OFR2 gives orthorhombic PdTi martensite (shear strain of +3.38% between the [001] and [100] directions) a density of states within about 0.2 eV of the Fermi energy of 1.090 states/eV per atom, an average Fermi velocity of 3.109 10⁵ m/s, an energy relative to the unstrained structure of 1.823 meV atom⁻¹ and a shear stress τ of 1.258 GPa. PET-OMat-S (machine-learned potential) gives intermetallic ZrMoZn₄ (F4̄3m, #216) (under biaxial strain of +1% in the (111) plane) a V/N of 16 A^3/atom. MACE-MPA-0+D3(BJ) (machine-learned potential) predicts that ScZrTaO6 (P42nm) (-1.2% biaxial strain in the (001) plane) (remark: without LO-TO splitting) has a maximum zone-center phonon frequency (no LO-TO splitting) of 829 1/cm. OFR2 predicts that TaNbGe (Fmmm) has a theoretical E_gap of 0.0 eV. PBEsol+DMFT gives Ti₂Pt₂SnSi (titanium platinum tin silicide) (P4̄m2, #115) a max. long-lived d moment (PM state) of 0.026 μ_B and a largest instantaneous d-shell moment m_inst of 1.603 μ_B. PET-OMat-S (machine-learned potential) predicts that Ru3NiSi2 (P-4m2) has a ΔHf of -0.2 eV per atom. PBEsol gives Ag2CuSbTe4 (I-42m) (+2% uniaxial strain along [100], other dimensions held) (remark: without LO-TO splitting) a maximum zone-center phonon frequency (no LO-TO splitting) of 170 1/cm. r2SCAN+SOC gives intermetallic Hf₂RhZn (P4/mmm, #123) a V/N of 17 A^3/atom. HSE06 gives Sn₂Cs₂Br₄ClI (Amm2, #38) (remark: doubtful: the cell and its end members may not have kept one structure) a ΔE_mix vs. Amm2 Cs₂Sn₂Cl₅I and Amm2 Cs₂Sn₂Br₅I of -0.676 meV atom⁻¹. SevenNet-0 (machine-learned potential) gives Cu₂LiSbS₄ (I4̄2m, #121) a lowest ω_opt(Γ) (< 0 if imaginary) of 68.71 1/cm. PBEsol predicts that BiLaO₂S (P2₁/m, #11) has a CBM effective mass of 0.85 m0. LDA gives Ba3B2Hf3O12 (P-62m) a CBM effective mass of 0.65 m0.